Calculated properties

gray selenium (Se), -0.5% (0001) biaxial strain | vdW-DF-cx | energy difference ΔE with respect to the unstrained lattice 0.144 meV atom⁻¹ | average in-plane stress (tensile positive) -0.200 GPa
Ag1 As1 Sr1 (space group P63/mmc), uniaxial strain ∥ [1-100]: -2.4% | MACE-MPA-0 (machine-learned potential) | energy difference ΔE with respect to the unstrained lattice 4.457 meV atom⁻¹ | uniaxial stress (tension positive) -2.353 GPa
S1 Se1 W1 (space group P-6m2), +3% (0001) biaxial strain | PBE+D3(BJ) | energy difference ΔE with respect to the unstrained lattice 25.36 meV atom⁻¹ | average in-plane stress (tensile positive) 7.153 GPa
Ba2 O6 Sn1 Ti1 (space group P4/mmm), uniaxial strain ∥ [100]: -0.5% | GGA-PBEsol | energy difference ΔE with respect to the unstrained lattice 0.298 meV atom⁻¹ | uniaxial stress (tension positive) -1.252 GPa
CuI (copper(I) iodide), two-dimensional (2D) nanosheet, in-plane uniaxial ε = +3%, ⊥ shortest lattice translation | GFN1-xTB (tight binding) | energy difference ΔE with respect to the unstrained lattice 3.232 meV atom⁻¹ | uniaxial stress (tension positive) 0.688 N/m
K2TaSbO6 (space group P4/mmm), +3% uniaxial strain along [110], other dimensions held | GGA-PBEsol | energy difference ΔE with respect to the unstrained lattice 10.98 meV atom⁻¹ | uniaxial stress (tension positive) 9.399 GPa
Si1 Ti1 (space group Fm-3m), (001) in-plane biaxial strain of -1.5%, no out-of-plane cell relaxation | PET-MAD-S 1.6 (machine-learned potential) | energy difference ΔE with respect to the unstrained lattice 7.595 meV atom⁻¹ | average in-plane stress (tensile positive) -5.295 GPa
B2 N1 P1 (space group P3m1), uniaxial strain ∥ [1-100]: +1% | GGA-PBEsol | energy difference ΔE with respect to the unstrained lattice 1.128 meV atom⁻¹ | uniaxial stress (tension positive) 4.175 GPa